CaCrIrO$_6$ [P$\bar{3}$1c, trigonal]
functional: DFT-r2SCAN
largest spin moment within a sphere: 1.58 μB

H$_4$O$_9$P$_2$V [P4/ncc, tetragonal]
functional: r²SCAN+U
largest spin moment within a sphere: 0.73 μB
best other order less best altermagnet: -0.3 meV per magnetic atom

Mn4GaC2P [P-6m2]
functional: DFT-r2SCAN
largest spin moment within a sphere: 2.28 μB
best other order less best altermagnet: -4.7 meV per magnetic atom

CrS$_4$SnTl [Pm, monoclinic]
functional: r²SCAN+rVV10
largest spin moment within a sphere: 2.75 μB